Simulation summary

GaAl3P3Sb (R3m) | HISS+SOC | transverse sound velocity vt of the polycrystalline aggregate 3.827 km/s | θD^el 450.3 K
Ga7N2P2Sb3 (R3m, no. 160) | PET-OMat-S (machine-learned potential) | volume 21.7 Å3/atom
Cu3NaTe2 (R-3m, no. 166) | HSE (remark: doubtful: this method may have relaxed the cell to another structure than the given one) | calculated direct band gap 1.053 eV
Bi4SiS4 (Cc, no. 9) | GGA-PBEsol | volume 26.7 Å3/atom
Al3Ir2Fe (P4/mmm, no. 123) | r²SCAN | volume 12.7 Å3/atom
Sr2Pd2Ag (C2/c) | HSE | DOS within ~0.2 eV of EF 0.273 states/eV per atom | ΔE relative to Immm 9.91 meV per atom
Ir2Fe (Fmmm, no. 69) | GAM | DOS within ~0.4 eV of EF 1.093 states/eV per atom | highest spin magnetic moment among all atomic sites 3.025 μ_B
monoclinic benzene (C6H6) (P21/c, no. 14), at 1 GPa | HSE06+D3 (remark: doubtful) | hole eff. mass (directional harmonic avg.) 2.173 m0
PbTl2Br4 (C2/m, no. 12), -2.4% uniaxial strain along [100] | GGA-PBEsol | electron effective mass 0.25 m0
RhPtMnTa (I-4m2, no. 119) | TM (remark: doubtful: it includes the strain energy of another functional's geometry) | E_f -0.51 eV atom⁻¹
AlNi3U2 (P63/mmc, no. 194) | v2-sregTM | DOS within ~0.4 eV of EF 1.343 states/eV per atom | degree of spin polarisation around EF 16.46 % | highest spin magnetic moment among all atomic sites 1.354 μ_B
CsNa2VO4 (I-42m) | r²SCAN | volume 16.7 Å3/atom
BaGeTeO6 (P-6c2, no. 188) | SevenNet-l3i5 (machine-learned potential) | E_f -1.80 eV atom⁻¹
TiIr2Al (Fm-3m) | HSE | E_f -1.11 eV atom⁻¹
TaW (Cmme, no. 67) | LDA+SOC | DOS within ~0.2 eV of EF 0.725 states/eV per atom | Fermi velocity averaged over the Fermi surface 5.447 10⁵ m/s
InAuPd2 (P4/mmm, no. 123) | PET-OMat-S (machine-learned potential) | modulus of rigidity (Hill average) 47.74 GPa | Young's modulus (Voigt–Reuss–Hill average) 128.2 GPa | second-order elastic constant C11 184.2 GPa | second-order elastic constant C12 104.1 GPa | second-order elastic constant C13 116.3 GPa | second-order elastic constant C33 179.4 GPa
Pb2Cd4Se3Te3 (Cm), at 1.5 GPa | PBEsol+D3(BJ) | hole eff. mass (directional harmonic avg.) 0.646 m0
TaSn2Pt2Se10 (C2/m) | DFT-LDA | DOS within ~0.4 eV of EF 0.299 states/eV per atom
AuIn2Sb (Amm2, no. 38) | PET-OMat-S (machine-learned potential) (remark: doubtful: it relaxed to a cell whose proportions differ from the given one's by over 8%) | volume 28.6 Å3/atom
ordered In0.6Al0.4P0.6As0.4 (R3m, no. 160), -1.2% biaxial strain in the (0001) plane | r²SCAN | volume 24.1 Å3/atom
ordered KSn2Se0.5S3.5 (P1, no. 1) | HSE | unit-cell parameter a 6.329 angstrom | b-axis length 7.311 angstrom | cell parameter along the c axis 9.844 angstrom | density ρ 3.292 g/cc | mean NN distance 2.519 angstrom | minimum first-shell coordination distance d_min of K 3.230 angstrom
Mn2NiGe (P4/mmm) | BEEF-vdW | DOS within ~0.2 eV of EF 0.881 states/eV per atom | Fermi velocity averaged over the Fermi surface 2.082 10⁵ m/s | degree of spin polarisation around EF 4.90 % | highest spin magnetic moment among all atomic sites 2.380 μ_B | spin-orbit-induced magnetic anisotropy energy (positive for an easy axis) 0.153 meV per atom | K_MCA (> 0 for an easy axis) 2.097 MJ/m³
AlCo4Mn2Ge (P4/mmm, no. 123), -1.5% uniaxial strain along [001] | DFT-LDA | DOS within ~0.2 eV of EF 0.419 states/eV per atom | degree of spin polarisation around EF 93.35 % | highest spin magnetic moment among all atomic sites 2.720 μ_B
CS2 (P42/mnm, no. 136), at 2 GPa | HISS | calculated energy band gap 3.67 eV